With DFT (LDA), we obtain for magnesium-doped Hf$_{0.5}$Zr$_{0.5}$O$_{2}$ in the polar Pca2_1 phase, Mg on 3.12% of cation sites with compensating V_O on 1.56% of O sites ((001) epitaxial film, biaxial strain of -3%, alloy modelled by one Zr$_{16}$Hf$_{15}$MgO$_{63}$ SQS, spatially uniform switching by oxygen transit through the metal planes, via Pbcm) (remark: the same calculation in r2SCAN+rVV10 missed its lab check; real films switch at far lower fields) a forward-switching intrinsic E$_{c}$, from the steepest gradient of the energy–polarization path of 18.8 MV/cm and an intrinsic coercive field from the maximum slope of the switching path, backward of 18.4 MV/cm.